Computed values

With HISS, we obtain for N_O in low-density a-InGaZnO4 (4.75 g/cm³) (O site with d(O–Zn) = 2.06 Å and d(O–In) = 2.07, 2.09 Å in the defect-free cell) (remark: a learned potential made the glass; not checked against measurements, and a related check on crystals missed; one site in one model) a ΔE for filling V_O with ½N2 (q = 0 → -1, EF = E_CBM, negative if favorable) of 0.86 eV and a ΔE for filling V_O with ½N2 (q = +2 → -1, EF = E_CBM, negative if favorable) of -0.88 eV.